Simulation summary

We ran r²SCAN on In5GaN6 (C222, orthorhombic) (remark: without LO-TO splitting) and found that its top zone-centre optical mode is 617 cm-1.